Computed values

r2SCAN meta-GGA run on orthorhombic Al2MgSr in Cmcm, No. 63 finished: average atomic basin volume of strontium from Bader analysis = 20.6 Å^3, average atomic basin volume of magnesium from Bader analysis = 9.8 Å^3, average atomic basin volume of aluminum from Bader analysis = 34.8 Å^3
r2SCAN meta-GGA run on cubic Be4CoGa in F-43m, No. 216 finished: average atomic basin volume of cobalt from Bader analysis = 15.5 Å^3, average atomic basin volume of beryllium from Bader analysis = 2.4 Å^3, average atomic basin volume of gallium from Bader analysis = 13.5 Å^3
r2SCAN meta-GGA run on monoclinic Al4Fe in C2/c, No. 15 finished: average atomic basin volume of iron from Bader analysis = 40.5 Å^3, average atomic basin volume of aluminum from Bader analysis = 11.1 Å^3
r2SCAN+U run on SrAg3Co4O12 in Im-3 finished: average atomic basin volume of silver from Bader analysis = 12.6 Å^3, average atomic basin volume of strontium from Bader analysis = 13.7 Å^3, average atomic basin volume of cobalt from Bader analysis = 7.3 Å^3, average atomic basin volume of oxygen from Bader analysis = 10.3 Å^3
r2SCAN+U+rVV10 run on monoclinic Cl9Cs3CuPb2 in C2/m, No. 12 finished: average atomic basin volume of cesium from Bader analysis = 39.6 Å^3, average atomic basin volume of lead from Bader analysis = 22.4 Å^3, average atomic basin volume of copper from Bader analysis = 10.8 Å^3, average atomic basin volume of chlorine from Bader analysis = 32.3 Å^3
r2SCAN meta-GGA run on tetragonal Al4InRhSc in P4/mmm, No. 123 finished: average atomic basin volume of scandium from Bader analysis = 11.8 Å^3, average atomic basin volume of rhodium from Bader analysis = 36.9 Å^3, average atomic basin volume of indium from Bader analysis = 27.0 Å^3, average atomic basin volume of aluminum from Bader analysis = 12.2 Å^3
r2SCAN+U run on trigonal Cl6KNpPb in P-31c, No. 163 finished: average atomic basin volume of potassium from Bader analysis = 22.8 Å^3, average atomic basin volume of lead from Bader analysis = 24.6 Å^3, average atomic basin volume of neptunium from Bader analysis = 21.3 Å^3, average atomic basin volume of chlorine from Bader analysis = 37.6 Å^3
r2SCAN+U+rVV10 run on monoclinic C2H6MnO6 in P2_1/c, No. 14 finished: average atomic basin volume of manganese from Bader analysis = 10.2 Å^3, average atomic basin volume of hydrogen from Bader analysis = 3.2 Å^3, average atomic basin volume of carbon from Bader analysis = 6.2 Å^3, average atomic basin volume of oxygen from Bader analysis = 17.1 Å^3
r2SCAN+rVV10 run on triclinic Cl4GaSb2Te2 in P-1, No. 2 finished: average atomic basin volume of gallium from Bader analysis = 10.6 Å^3, average atomic basin volume of antimony from Bader analysis = 29.5 Å^3, average atomic basin volume of tellurium from Bader analysis = 37.0 Å^3, average atomic basin volume of chlorine from Bader analysis = 31.8 Å^3
r2SCAN meta-GGA run on tetragonal CaGe2PtRh in I-4m2, No. 119 finished: average atomic basin volume of calcium from Bader analysis = 13.4 Å^3, average atomic basin volume of rhodium from Bader analysis = 19.2 Å^3, average atomic basin volume of platinum from Bader analysis = 22.3 Å^3, average atomic basin volume of germanium from Bader analysis = 17.8 Å^3
r2SCAN meta-GGA run on trigonal MgO9Ra3Ta2 in P-3m1, No. 164 finished: average atomic basin volume of radium from Bader analysis = 23.7 Å^3, average atomic basin volume of magnesium from Bader analysis = 5.0 Å^3, average atomic basin volume of tantalum from Bader analysis = 9.1 Å^3, average atomic basin volume of oxygen from Bader analysis = 13.3 Å^3
r2SCAN+rVV10 run on monoclinic C30H34O8 in C2, No. 5 finished: average atomic basin volume of carbon from Bader analysis = 8.5 Å^3, average atomic basin volume of hydrogen from Bader analysis = 6.7 Å^3, average atomic basin volume of oxygen from Bader analysis = 13.2 Å^3
r2SCAN+rVV10 run on Rb2PbHfTe4 in P2/m finished: average atomic basin volume of rubidium from Bader analysis = 30.1 Å^3, average atomic basin volume of lead from Bader analysis = 27.1 Å^3, average atomic basin volume of hafnium from Bader analysis = 15.8 Å^3, average atomic basin volume of tellurium from Bader analysis = 46.7 Å^3
r2SCAN meta-GGA run on tetragonal InMn4Zr5 in P4/mmm, No. 123 finished: average atomic basin volume of zirconium from Bader analysis = 18.1 Å^3, average atomic basin volume of manganese from Bader analysis = 20.1 Å^3, average atomic basin volume of indium from Bader analysis = 26.2 Å^3
r2SCAN+rVV10 run on rhombohedral BaInRhSr in R3m, No. 160 finished: average atomic basin volume of barium from Bader analysis = 43.8 Å^3, average atomic basin volume of strontium from Bader analysis = 41.1 Å^3, average atomic basin volume of rhodium from Bader analysis = 35.5 Å^3, average atomic basin volume of indium from Bader analysis = 32.0 Å^3
r2SCAN+rVV10 run on Rb2AgBr3 in Pnma finished: average atomic basin volume of rubidium from Bader analysis = 27.9 Å^3, average atomic basin volume of silver from Bader analysis = 23.8 Å^3, average atomic basin volume of bromine from Bader analysis = 40.0 Å^3